First-principles data

At the PBEsol on HSE06 geometries level, the Si–Ge complex (Si_Al–Ge_Al) in 2H-AlN (charge -1, spin 1/2, about Cs symmetry, nucleus: N with 3 Al at 1.83 to 1.87 Å and 1 Ge at 2.03 Å, 2.03 Å from the atom with the most spin, mean of 2 alike) (remark: this charge is never the stable one) shows a ¹⁴N Fermi contact hyperfine constant of 4.63 MHz, a ¹⁴N anisotropic hyperfine constant b (A∥ = a + 2b) of 1.88 MHz, a ¹⁴N quadrupole coupling constant e²qQ/h of 0.94 MHz and a Voronoi atomic spin population ρ of 0.042 electrons.